formula  space group  method  remark  formation energy [eV per atom]
indium gallium aluminum antimonide (In3GaAl3Sb7)  R3m, #160  GGA-PBEsol  -  -0.1
intermetallic PtCu4  I4/m, #87  PET-OMAD-S (machine-learned potential)  -  -0.1
ordered Ga0.5Al0.5P0.5Sb0.5  Pmm2, #25  BLYP  -  -0.4
ordered Cd0.5Zn0.5S0.5Se0.5  P3m1, #156  PET-MAD-S 1.6 (machine-learned potential)  -  -0.9
intermetallic ScCdPt4  F-43m, #216  r2SCAN meta-GGA  -  -0.7
intermetallic HfWPt4  Pmmm, #47  r²SCAN-L  -  -0.6
SiAsH  R3m, #160  HSE06+D3(BJ)  doubtful: it includes the strain energy of another functional's geometry  0.0
yttrium titanium niobium germanide (YTiNb2Ge2)  P4mm, #99  GGA-PBEsol  -  -0.6
Sc2TiSiC  P4/mmm, #123  HSE06 hybrid DFT  -  -0.7
scandium hafnium nitride (ScHfN)  P3m1, #156  HSE06 hybrid DFT  -  -1.3
intermetallic RhZn2In  I-4m2, #119  GGA-PBEsol  -  -0.3
SbP5  Cm, #8  r²SCAN+D3(BJ)  -  0.1
ordered KMg0.5Zn0.5As  P-4m2, #115  MS2  -  -0.6
ordered KLaS0.5Se1.5  P3m1, #156  vdW-DF-cx  -  -2.0
intermetallic Zr3In  P6_3/mmc, #194  r2SCAN meta-GGA  -  -0.3
Mg4Au4Cd3Ga  P-43m  MACE-MPA-0 (machine-learned potential)  -  -0.4
barium lanthanum palladium antimonide (BaLaPd2Sb2)  P-3m1, #164  vdW-DF3-opt2  doubtful: it includes the strain energy of another functional's geometry  -1.0
intermetallic Ni5Au  P4/mmm, #123  HSE06 hybrid DFT  doubtful: the run may have ended in a false, metastable or unconverged electronic or spin state  0.0
MgCd2Hg2O5  P1  HSE06 hybrid DFT  -  -1.0
IrSbSe  Pmn2_1, #31  r2SCAN meta-GGA  -  -0.5
Cu2ScInW4O16  C2, #5  GGA-PBEsol  -  -2.1
intermetallic W2RuPt  I4/mmm, #139  HSE06 hybrid DFT  -  -0.2
CuInGeS4  I-4  PET-OMat-S (machine-learned potential)  -  -0.4
intermetallic Sc3Rh2  P-3m1, #164  GGA-PBEsol  -  -0.7
intermetallic InSn  P4/mmm, #123  TPSS  -  0.0
SnIn4Te7  P-3m1  rVV10  -  -0.2
CoZnI3Br  P1, #1  HSE06+D3(BJ)  -  -1.0
tantalum zirconium nitride (Ta2ZrN3)  P-62c, #190  LAK  -  -1.4
ordered W0.5Mo0.5S0.5Se1.5  Pmn2_1, #31  rVV10  -  -0.6
NiW3B4  Cm  GGA-PBEsol  -  -0.3
Mg2Ag2Ga2SeS5  P1  optPBE-vdW  -  -0.9
RbMg4PAs2  P4/mmm, #123  GGA-PBEsol  -  -0.6